DFT results

formula & symmetry & system & theory & result \\
\hline
triclinic C$_{11}$H$_{14}$N$_2$OS & P$\bar{1}$ & - & r2SCAN+rVV10 & avg. Bader vol. (C) 9.5 Å^3; avg. Bader vol. (H) 6.2 Å^3; avg. Bader vol. (O) 16.5 Å^3; avg. Bader vol. (N) 13.4 Å^3; avg. Bader vol. (S) 30.2 Å^3 \\
monoclinic Y$_9$Pt$_{13}$ & C2/m & - & r²SCAN & formation enthalpy -1.23 eV per atom \\
tetragonal Co$_4$Ni$_4$Pt$_5$ & I4/m & - & r²SCAN & cobalt 3d occupation number per atom 7.6; normalized first moment of the occupied Co 3d projected density of states about E$_F$ -2.93 eV; nickel 3d occupation number per atom 8.8; normalized first moment of the occupied Ni 3d projected density of states about E$_F$ -2.19 eV; platinum 5d occupation number per atom 9.0; normalized first moment of the occupied Pt 5d projected density of states about E$_F$ -3.92 eV \\
monoclinic Sr$_2$FeAl$_3$O$_8$ & P2$_1$ & - & HSE06 & calculated band gap E$_g$ 4.79 eV \\
orthorhombic Ca$_3$Rh$_2$As$_3$ & Cmcm & - & r²SCAN & atomic volume 20.4 Å3/atom \\
Sr2CaSnH2 & Cmcm & 119Sn Mössbauer spectrum & r2SCAN+rVV10 & Sn isomer shift relative to CaSnO$_3$ or SnO$_2$ 1.82 mm/s; Sn quadrupole splitting 0.54 mm/s; electric field gradient V$_{zz}$ at Sn -6.15 ×10²¹ V/m²; (V$_{xx}$ − V$_{yy}$)/V$_{zz}$ at the Sn site 0.60 \\
monoclinic strontium yttrium tantalate & C2/m & - & r²SCAN & bulk modulus B$_0$ 150 GPa \\
2H-vanadium disulfide & - & - & r2SCAN+rVV10 & in-plane electron effective mass m*$_{ab}$ 1.5 m₀ \\
tetragonal MnPt$_7$Ge$_2$Bi$_2$ & I4/mmm & - & r²SCAN & formation enthalpy -0.39 eV per atom \\
monoclinic Fe$_3$NiAs$_4$ & Pm & - & r²SCAN & avg. Bader charge (Fe) 0.48 e; avg. Bader charge (Ni) 0.16 e; avg. Bader charge (As) -0.40 e \\
orthorhombic Y$_2$BiSbO$_8$ & Cmmm & - & r2SCAN + spin-orbit coupling & bandgap (r2SCAN, SOC included) 0.95 eV \\
hexagonal Nb$_5$Ga$_4$ & P6$_3$/mcm & - & r²SCAN & formation enthalpy -0.42 eV per atom \\